First-principles data

With optB88-vdW//r2SCAN+rVV10, we obtain for the reaction O-[C8H11O2Si]* + MoO2Cl2 → O-MoOCl2(O[C8H11O2Si])* at a full inhibitor layer of trimethoxy(phenyl)silane (bound by SiPh(OMe)3 + H* → SiC8H11O2* + CH4O; 2.1 per nm²) on a-SiO₂ with a surface OH coverage of 4.1 per nm² (1.45 nm² periodic slab model) (remark: not checked against measurements; one patch of a glass that a learned potential made; the slab has a lower form) an ETS relative to the separated reactants of 0.63 eV, an energy barrier with respect to the adsorbed state of 1.29 eV and a reaction energy with the products still adsorbed, referenced to the separated reactants of -0.78 eV.